At the GGA-PBEsol level, an Al-site vacancy (VAl) in titanium trialuminide (Al3Ti) (space group I4/mmm) (tetragonal D0_22-ordered, space group I4/mmm (No. 139)) (remark: the same calculation in r2SCAN missed its lab check on diffusion in compounds) shows an E_f,eff (300 °C, stoichiometric composition) of 2.37 eV.
At the B2GP-PLYP-D3(BJ)//ωB97X-D3(BJ) level, S atom loss from gaseous SbS2 to form SbS (remark: not checked against measurements) shows a dissociation energy at 0 K of 2.42 eV.
According to ωB97M-V/SMD//B3LYP-D4 with no outer waters, [Co(H2O)6]²⁺ + C3H3NS ⇌ [Co(C3H3NS)(H2O)5]²⁺ + H2O in water (ligand, in any protonation state: thiazole) (remark: this method missed its lab check; the method's mean absolute error on like measurements is 8.1 log units) has a base-10 logarithm of the binding constant K at 25 °C of 1.2 and a standard-state reaction Gibbs free energy (25 °C) of -6.9 kJ/mol.
According to r2SCAN meta-GGA, C impurity at the coincidence-matched Ir(111)/Ta(110) (bcc) heterointerface (most stable site, 1 solute atom per 0.77 nm² of interface area, commensurate at 6:5 surface cells, rotation 19.5°, ε(Ta) = 0.8% and -1.3%) (remark: an idealized interface, with no sites tried inside the Ta) has a distance from the C solute to the nearest Ta atom of 2.05 angstrom, a distance from the C solute to the nearest Ir atom of 2.32 angstrom, a net Bader charge of the C solute of -1.77 e and a C solute Voronoi volume of 10.2 Å3.
At the r2SCAN-D4/SMD//B3LYP-D4 level, the aqueous oxidation of the Si-Si bond of SiF-Si at a corner of a ten-atom cage cut from silicon and capped with H, as on a (111) face (a cluster model of silicon) by HO2⁻ (multistep oxidation in 1 M etchant with 3 extra explicit solvent waters) (remark: this method missed its lab check; no saddle was found, so a constrained structure stands in for it) shows a ΔG‡ of TS2 (Si–Si scission, 25 °C) measured from the separated reactants of 19.6 kJ/mol.
At the PBEsol + Boltzmann transport with a constant relaxation time level, Nb2CS MAX phase (space group P63/mmc) (r2SCAN structure) (remark: the same calculation in r2SCAN missed its lab check on Hall coefficients for a constant mean free path; a component's sign depends on the scattering that is assumed; so anisotropic that a polycrystal's value can lie far from the mean) shows a weak-field ordinary Hall coefficient at 295 K with the magnetic field along the a axis of 0.372 ×10⁻¹⁰ m³/C, a low-field ordinary Hall coefficient RH at 295 K for B ∥ c of 1.36 ×10⁻¹⁰ m³/C and a 295 K ordinary Hall coeff. (low field, avg. over directions, − for electrons, + for holes) of 0.701 ×10⁻¹⁰ m³/C.
At the transition-state theory on HSE06-D3(BJ)//r2SCAN+rVV10 level, the reaction GeH3SiH3(g) → GeH2SiH3* + H* (dissociative adsorption) at two bonded surface atoms (bare Si and bare Si) on Si(110) with all other surface sites terminated by H (slab area 1.25 nm² per cell) (remark: r2SCAN+rVV10 missed its lab check on barriers) shows a lg(r/s⁻¹) per vacant site for reaction from the gas phase at 400 °C and 1 Torr of 3.2, a lg(r/s⁻¹) per vacant site for reaction from the gas phase at 600 °C and 1 Torr of 2.8, a lg(r/s⁻¹) per vacant site for reaction from the gas phase at 800 °C and 1 Torr of 2.6, a lg(r/s⁻¹) per vacant site for reaction from the gas phase at 1000 °C and 1 Torr of 2.5, a base-10 log of the elementary-step rate constant, in s⁻¹, from the adsorbed initial state at 400 °C of 9.9 and a base-10 log of the elementary-step rate constant, in s⁻¹, from the adsorbed initial state at 600 °C of 10.5.
At the r2SCAN+rVV10//rev-vdW-DF2 level, the C2H2 adsorbate on a Ni/Si-terminated NiSi(010) slab (bulk axes b < a < c) (remark: the same calculation in rev-vdW-DF2 missed its lab check) shows an adsorption energy E_ads (negative = bound) of -3.11 eV and an E_form using CH4 gas and H2 gas as references of 1.79 eV.
At the ωB97X-D3(BJ) level, gaseous TiF3(NH3) (name: amminetrifluorotitanium) shows a ZPVE of 1.210 eV, a harmonic frequency of the softest vibrational mode of 67 cm^-1 and a highest harmonic frequency of 3613 cm^-1.
At the harmonic transition-state theory on optB88-vdW//rev-vdW-DF2 level, the reaction CHCCHCC* → CCCHCC* + H* on Al/Ni-terminated NiAl(110) (remark: the same calculation in rev-vdW-DF2 missed its lab check on barriers) shows a log10 of the rate constant of the forward reaction in s⁻¹ at 200 °C of 3.0, a log10 of the rate constant of the forward reaction in s⁻¹ at 300 °C of 4.8, a log10 of the rate constant of the forward reaction in s⁻¹ at 400 °C of 6.1 and a log10 of the reverse rate coefficient in s⁻¹ per surface site at 300 °C, for unit coverages of the reacting species of 6.5.
According to RPBE//r2SCAN+rVV10, the reaction Ru(EtCp)(NC4H4) → C11H12NRu* + H* (by C-H scission; Ru(EtCp)(NC4H4) = (ethylcyclopentadienyl)(pyrrolyl)ruthenium) on clean C54-TiSi2(001) surface (simulation cell cross-section 1.57 nm²) (remark: r2SCAN+rVV10 missed its lab check on barriers; its electronic state is in doubt; the slab has a lower form) has an ETS relative to the separated reactants of -1.02 eV.
At the r2SCAN+rVV10 level, copper cluster containing 4 atoms, supported on aluminum(111) (minimum-energy surface-parallel geometry) shows a r_min(Cu-Cu) within the cluster of 2.43 angstrom, a distance to the nearest surface Al atom of 2.38 angstrom, a total Hirshfeld spin moment of the cluster of 0.0 μ_B and a cluster adhesion energy referenced to the unrelaxed gas-phase cluster in its supported shape (positive means bound) of 7.79 eV.
At the PBEsol on HSE06 geometries level, an oxygen–indium divacancy (VO–VIn) in IGZO (InGaZnO4) (space group P2/m) (Ga and Zn ordered in rows, charge 0, spin 1/2, on the In site with 6 O at a mean 2.19 Å and the O site with 3 In and 1 Zn at a mean 2.12 Å, about Cs symmetry, nucleus: O with 1 Zn at 2.02 Å and 2 In at 2.22 Å, with the most spin) shows an isotropic ¹⁷O HFCC of -20.9 MHz, a ¹⁷O anisotropic hfi parameter (A∥ − a)/2 of -83.0 MHz, a ¹⁷O quadrupolar coupling constant CQ of -8.26 MHz and a Voronoi atomic spin population ρ of 0.580 electrons.
According to r2SCAN+rVV10, H in place of O at the 180° domain wall on (100) in polar orthorhombic (Pca21) HfO2 (with the tetragonal pattern reversed and the polar layers in register, charge +1, defect at (0.25, 0.75, 0.25) of the non-polar parent's cell, 3-fold O site, one defect per 51 Å² of wall) has a shortest bond length of H at its most favourable position at the domain wall of 2.04 angstrom, a Bader atomic charge of H in the minimum-energy configuration at the domain wall of -0.63 e, a shortest bond length of H in the energetically favored domain of 2.08 angstrom and a Bader partial charge of the hydrogen atom in its preferred domain of -0.65 e.
According to PBEsol + Boltzmann transport with a constant mean free path, YGe3 (space group Cmcm) (r2SCAN structure, axes c < a < b) (remark: not checked against measurements) has an orbital contribution to the transverse MR ratio (3-axis avg., B·λ = 100 T·nm) of 3.3 %, an orbital contribution to the transverse MR ratio (3-axis avg., B·λ = 1000 T·nm) of 64 %, an orbital Δρ/ρ (B ∥ I, three-axis average, Bℓ = 100 T nm) of 1.7 % and an orbital Δρ/ρ (B ∥ I, three-axis average, Bℓ = 1000 T nm) of 29 %.
At the PBEsol + Landauer transport level, Ta in the Σ = 5 (210) symmetric tilt boundary of fcc Rh, tilt axis [001] (occupying Rh lattice sites, 1.24 solutes per nm²) (remark: the same calculation in r2SCAN missed its lab check on pure metals' clean boundaries; may not be converged) shows an additional specific resistance due to the solute of 0.058 fΩ m², a specific resistance of 0.376 fΩ m², a mean probability of electron backscattering at the interface of 46.8 % and a Landauer conductance per unit area of 1.246 ×10¹⁵ S/m².